An O atom (bonded to 1 In and 2 Ga; to 2 In and 1 Ga without the defect; 1.51 Å from the defect) at an O vacancy holding one H (charge -1; as H on metal; the missing O was bonded to 3 Ga; nearest metals Ga at 2.0 Å, Ga at 2.0 Å, Ga at 2.6 Å, In at 3.2 Å and Ga at 3.3 Å) in amorphous ternary oxide containing indium and gallium in a mole ratio of 1 to 2 was studied in LAK on r²SCAN geometries (remark: such values missed their lab check; a learned potential made the glass; metals trap two of the electrons, and in HSE06 such forms are almost never as stable as charge +1), where its ¹⁷O quadrupole coupling C_Q (eQV_zz/h) equals 4.58 MHz.

An O atom (bonded to 3 Ga; 2.51 Å from the defect) at an O vacancy (charge 0; the missing O was bonded to 3 Ga; nearest metals Ga at 1.4 Å, Ga at 1.7 Å, Ga at 2.8 Å, Ga at 3.1 Å and Ga at 3.3 Å) in amorphous ternary oxide containing indium and gallium in a mole ratio of 1 to 5 was studied in r2SCAN (remark: such values missed their lab check; a learned potential made the glass; includes a lasting rearrangement of the glass), where its ¹⁷O quadrupole coupling C_Q (eQV_zz/h) equals 6.62 MHz and its asymmetry parameter of the nuclear quadrupole interaction equals 0.55.

Within HSE06 on r²SCAN geometries, an O atom (bonded to 3 Ga; 2.77 Å from the defect) (the higher in coupling of 2 such) at interstitial H (charge -1; as H on metal; nearest metals Ga at 1.6 Å, Ga at 2.5 Å, Ga at 3.0 Å, Ga at 3.2 Å and Ga at 3.3 Å) in Ga$_2$O$_3$ in the amorphous phase (remark: such values missed their lab check; a learned potential made the glass; usually not the lowest form at this charge; includes a lasting rearrangement of the glass) is found to have a ¹⁷O quadrupole coupling C_Q (eQV_zz/h) of 6.66 MHz.

Within r2SCAN, an O atom (bonded to 2 In and 1 Ga at 1.86 to 2.18 Å) in amorphous ternary oxide containing indium and gallium in a mole ratio of 1 to 1 (defect-free quenched configuration #5) (remark: such values missed their lab check; a learned potential made the glass) is found to have a ¹⁷O quadrupole coupling C_Q (eQV_zz/h) of 5.44 MHz and an asymmetry parameter of the nuclear quadrupole interaction of 0.13.

An O atom (bonded to 1 In, 2 Ga and 1 Zn at 1.91 to 2.42 Å) in In-Ga-Zn oxide (amorphous, 2:3:1 metal atomic ratio) (defect-free quenched configuration #4) was studied in HSE06 on r²SCAN geometries (remark: such values missed their lab check; a learned potential made the glass), where its ¹⁷O quadrupole coupling C_Q (eQV_zz/h) equals 2.94 MHz.

Within HSE06 on r²SCAN geometries, an O atom (bonded to 4 Zn; 2.62 Å from the defect) at interstitial H (charge -1; as H on metal; nearest metals Zn at 1.7 Å, Zn at 1.8 Å, Zn at 2.3 Å, Zn at 2.4 Å and Zn at 2.7 Å) in amorphous Ga-Zn oxide (Ga:Zn = 1:1) (remark: such values missed their lab check; a learned potential made the glass; usually not the lowest form at this charge; includes a lasting rearrangement of the glass) is found to have a ¹⁷O quadrupole coupling C_Q (eQV_zz/h) of -1.29 MHz.

An O atom (bonded to 2 In and 2 Zn; to 1 In and 2 Zn without the defect; 2.71 Å from the defect) at an O vacancy holding one H (charge -1; as H on metal; the missing O was bonded to 2 In and 2 Zn; nearest metals Zn at 1.8 Å, Zn at 1.9 Å, In at 2.1 Å, In at 2.6 Å and Zn at 3.7 Å) in amorphous In-Ga-Zn oxide (In:Ga:Zn = 3:1:1) was studied in HSE06 on r²SCAN geometries (remark: such values missed their lab check; a learned potential made the glass; it may ionize in a larger cell; metals trap two of the electrons, and in HSE06 such forms are almost never as stable as charge +1), where its ¹⁷O quadrupole coupling C_Q (eQV_zz/h) equals 4.95 MHz.

Within HSE06 on r²SCAN geometries, an O atom (bonded to 1 Ga and 2 Zn; 3.37 Å from the defect) at an O vacancy holding one H (charge +1; as H on metal; the missing O was bonded to 1 Ga and 3 Zn; nearest metals Ga at 1.7 Å, Zn at 2.0 Å, Zn at 2.1 Å, Zn at 2.6 Å and Zn at 3.4 Å) in In-Ga-Zn oxide (amorphous, 1:3:6 metal atomic ratio) (remark: such values missed their lab check; a learned potential made the glass; the sign means little, as η is near 1) is found to have a ¹⁷O quadrupole coupling C_Q (eQV_zz/h) of -5.34 MHz.